Calculated properties

According to r2SCAN+U+rVV10, CsLiMnI<sub>4</sub> (P2<sub>1</sub>/m) has an absolute value of eQV_zz/h at the lithium nucleus of 0.018 MHz, a highest Li NQR frequency of 0.010 MHz, an electric field gradient V<sub>zz</sub> at Mn of 1.97 ×10²¹ V/m², an asymmetry parameter of the electric field gradient at Mn of 0.56, an absolute value of eQV_zz/h at the manganese nucleus of 15.7 MHz and a highest Mn NQR frequency of 4.48 MHz. According to r²SCAN, NbCu (Cmcm) has a formation energy of 0.06 eV/atom. At the r²SCAN level, MoCr<sub>3</sub>Pd<sub>12</sub> (P4/mmm) shows a formation energy of -0.13 eV/atom. At the r²SCAN level, YRhAl<sub>4</sub> (Cmcm) shows a nearest-neighbour bond length d(Rh–Al) of 2.38 angstrom, an Al–Al nearest-neighbor distance of 2.62 angstrom and a nearest-neighbour bond length d(Y–Al) of 3.00 angstrom. At the r2SCAN+rVV10 level, AgAuC4S4O12F12 (C2/c) shows an electric field gradient V<sub>zz</sub> at Ag of -4.53 ×10²¹ V/m² and an asymmetry parameter of the electric field gradient at Ag of 0.02. According to r²SCAN, YSc<sub>5</sub>Au<sub>6</sub> (Immm) has a ħω_p (intraband, unscreened) of 4.73 eV, an energy of the lowest plasmon mode of 11.96 eV, a −ε<sub>1</sub>/ε<sub>2</sub> at 633 nm of 0.54, a fraction of incident sunlight absorbed by an opaque specimen of 41 %, a visible light transmission (VLT) through a 10 nm film of 58 % and a hyperbolic bandwidth of 0.00 eV. According to r2SCAN+rVV10, C<sub>8</sub>H<sub>18</sub>F<sub>6</sub>O<sub>6</sub>P<sub>2</sub>S<sub>2</sub> (R-3m) has a number of electrons in occupied 2p states per O atom of 4.9, a band center ε_2p − E<sub>VBM</sub> of occupied O states of -2.39 eV, a number of electrons in occupied 3p states per S atom of 1.4, a band center ε_3p − E<sub>VBM</sub> of occupied S states of -5.66 eV, a number of electrons in occupied 2p states per F atom of 5.1 and a band center ε_2p − E<sub>VBM</sub> of occupied F states of -5.61 eV. According to HSE, cobalt dioxide (C2/m) has a calculated bandgap energy of 1.02 eV. According to r²SCAN, LiGa<sub>2</sub>SbO<sub>6</sub> (C2/c) has a nearest-neighbour bond length d(Ga–O) of 1.80 angstrom, a nearest-neighbour bond length d(Sb–O) of 1.94 angstrom and a nearest-neighbour bond length d(Li–O) of 2.08 angstrom. According to r²SCAN, Ba2GeN2 (Cmce) has an imaginary dielectric function ε<sub>2</sub> (interband only) at 0.5 eV of 8.1, an imaginary dielectric function ε<sub>2</sub> (interband only) at 0.75 eV of 3.2, an imaginary dielectric function ε<sub>2</sub> (interband only) at 1 eV of 1.1, an imaginary dielectric function ε<sub>2</sub> (interband only) at 1.25 eV of 1.5, an imaginary dielectric function ε<sub>2</sub> (interband only) at 1.5 eV of 2.4 and an imaginary dielectric function ε<sub>2</sub> (interband only) at 2 eV of 3.0. According to r²SCAN, NaEuTl<sub>2</sub> (Fm-3m) has an imaginary dielectric function ε<sub>2</sub> (interband only) at 3 eV of 6.6 and an imaginary dielectric function ε<sub>2</sub> (interband only) at 5 eV of 2.7. According to r²SCAN, MoNi<sub>2</sub>Ir (I-4m2) has a cell volume per atom of 12.6 Å^3/atom.